Calculated properties

Task: estimate the DFT (PBEsol) result for antipolar o-HfO2 (Pbca) with 6.25% Mg cation substitution compensated by 3.12% vacancies on the O sublattice (epitaxially strained to the (111) plane of the polar phase at 0% biaxial strain, in its own lowest-energy orientation, single Hf30Mg2O62 SQS) (remark: not checked against measurements).
Answer: shortest edge of the pseudocubic cell 5.010 Å, middle edge of the pseudocubic cell 5.072 Å and longest edge of the pseudocubic cell 5.200 Å

Task: estimate the HSE06 ΔSCF on r²SCAN+rVV10 geometries result for a Cl atom (in C2H6ClSi; bonded to Si, and to Hf of the surface) of reacted SiMe2Cl2 (split into C2H6ClSi (on Hf and O) and Cl (on Hf)) on hydroxylated (-111) face of monoclinic-phase HfO2 bearing 2.3 terminal and 2.3 bridging OH groups per square nanometer (at a coverage of 0.76/nm²) (remark: its lab check passed, but had no case like this; other products may be lower).
Answer: core-level Cl 2p3/2 binding energy (from the vacuum level of the adsorbate-free surface, calibrated to one measured line) 204.79 eV

Q: What does HSE06 on r²SCAN+rVV10 geometries give for an antiparallel-oriented GaTe bilayer (GaSe-type), AbbA-CbbC (sites labeled bottom to top, uppercase for anions and lowercase for cations) (remark: not checked against measurements)?
A: The theoretical band gap is 1.68 eV.

Q: What does r²SCAN+rVV10 give for the reaction P-O + CH3OH → P-OCH3 + H-O of one molecule with one P-O bond in borophosphosilicate glass (Si28B6P4O75, B:P:Si = 3:2:14) (product of attack on P bonded to 4 O at one representative 1.59 Å bond, leaving O bonded to 1 P and 1 Si, 129° bond angle at that O) (remark: the glass is a bond-switching model)?
A: The Bader charge of the attacked P is 3.76 e, the Bader charge of the leaving O is -1.46 e, the Bader charge of the molecule's O is -1.37 e and the Bader charge of the transferred H is 0.65 e.

Task: estimate the PBEsol on rescaled r²SCAN geometries result for a free-standing [100] NW (diameter 0.94 nm) of PtAl2 (platinum dialuminide) (No. 225) (24 atoms per unit cell, composition Al16Pt8).
Answer: density of states at the Fermi level 0.380 states/(eV atom)

Task: estimate the TASK on r²SCAN geometries result for CdTe (F-43m) with Sb on 6.25% of the Te sites (9.0×10²⁰ cm⁻³) (periodic array of neutral dopants, at the undoped r2SCAN+rVV10 lattice, no spin-orbit coupling) (remark: not checked against measurements).
Answer: Fermi level below the valence band edge 0.145 eV and Fermi level below the conduction band edge 1.984 eV

Q: What does RPBE on r²SCAN geometries give for scandium diffusing by the vacancy mechanism in RuAl (ruthenium aluminide) (No. 221) (starting from an Sc_Ru–V_Ru pair, whose minimum-energy arrangement puts Sc on the Al sublattice) (remark: not checked against measurements; an upper bound; activation energies built on it missed their lab check)?
A: The migration barrier (in all three dimensions) is 2.00 eV and the top of the highest hop in which the guest moves (above the lowest guest-vacancy pair) is 1.49 eV.

Q: What does LAK on r²SCAN geometries give for a Zn atom (neighbours O at 1.84, 1.85 and 1.96 Å; nearest metal Zn at 2.77 Å; 3.69 Å from the defect) at an O vacancy (charge +2; the missing O was bonded to 1 Ga and 3 Zn; nearest metals Ga at 1.8 Å, Zn at 2.0 Å, Zn at 2.3 Å, Zn at 2.5 Å and Ga at 2.9 Å) in amorphous oxide with a metal composition of In:Ga:Zn = 1:1:4 (remark: such values missed their lab check; a learned potential made the glass)?
A: The quadrupole coupling C_Q of ⁶⁷Zn is 55.9 MHz and the field-gradient asymmetry η is 0.49.

Task: estimate the HISS result for a Si vacancy near the interface of SiO2 on the polar faces of 4H-SiC (model 3) (5.8 Å into the 4H-SiC from interface 1, the Si face, (0001), of 4H-SiC against SiO2, at a site bonded to 4 C) (remark: one site in one model; the same calculation in HSE06 missed its lab check).
Answer: transition level above valence band of 4H-SiC (-1/-2) 2.93 eV and transition level above valence band of 4H-SiC (-2/-3) 3.33 eV

Task: estimate the HSE06 ΔSCF on r²SCAN geometries result for Li on Al's site next to interstitial H in wurtzite AlN (P63mc) (charge -1, atom: N with 1 H at 1.02 Å and 3 Al at 1.89 Å, 1.0 Å from the defect) (remark: such values missed their lab check).
Answer: core-level N 1s binding-energy shift (relative to the perfect crystal) 0.60 eV

Task: estimate the ωB97M(2) with measured sublimation enthalpies result for the reaction Rh(CH2CHCH2)(CO)2(g) + 7/2 H2(g) → Rh(s) + 2 CO(g) + 3 CH4(g) (remark: the same calculation in ωB97M-V missed its lab check).
Answer: reaction enthalpy at 298 K -2.47 eV

Task: estimate the rev-vdW-DF2 result for the reaction Hf(N(CH3)2)4(NH)* → Hf(N(CH3)2)3(NH)* + N(CH3)2* on Hf/N-terminated HfN(100).
Answer: Hf-N distance in the transition state (breaking bond) 3.67 Å, magnitude of the transition state's imaginary frequency (rigid slab) 139 cm-1, net Bader charge on the adsorbate in the transition state -1.54 e and zero-point correction to the forward barrier -0.04 eV

Task: estimate the hybrid DFT (HSE06) result for an O vacancy near the interface of a-Al2O3 on In2O3(001) in the bixbyite (Ia-3) structure (interface 2, 7.2 Å deep in bixbyite In2O3, In coordination 4) (remark: one site in one model).
Answer: net spin moment (charge state +1) 1 μB, shortest distance across the vacancy, In-In (charge state +1) 3.47 Å and largest Hirshfeld spin of one atom, on In (charge state +1) 0.12 μB

Q: What does rev-vdW-DF2 give for the SiCl/CoSi(100) adsorption system (Co/Si-terminated, precovered with 13.7 Si atoms nm⁻²) (supercell area of 1.17 nm²) (remark: this method missed its lab check on clean surfaces; the surface itself rearranges)?
A: The formation energy (against SiH4(g), HCl(g) and H2(g)) is -1.49 eV and the change in adsorption energy from the clean surface (positive if weaker) is 0.03 eV.

Task: estimate the ωB97M-V/SMD//B3LYP-D4 result for the aqueous-phase hydrolysis of the Al-O linkage by water in the Al(OH)F(H2O)-OAl(OH)2(H2O) cluster representing Al2O3 (neat H₂O, hydrolytic route, 3 added explicit H₂O) (remark: this method missed its lab check; the metal has fewer neighbors than in many solids, so may react far more easily than its film; the metal may hold too few waters; ωB97M-V's barriers on metals are below measured ones; forms with a further bridge, which can be much lower, were left out).
Answer: Gibbs energy barrier at 25 °C (largest rise from the reactants or any minimum reached first) 46.3 kJ/mol and log10 of the Eyring rate per bond in s⁻¹ (25 °C, in pure water) 4.7

Q: What does CCSD(T)//ωB97X-D3(BJ) give for the vapor-phase ligand metathesis of Ni(CH2CHCH2)2 with Ga(CH3)3 giving Ni(CH2CHCH2)(CH3) and Ga(CH2CHCH2)(CH3)2 (remark: not checked against measurements; a large T1 diagnostic)?
A: The reaction enthalpy at 298 K is 156.9 kJ/mol.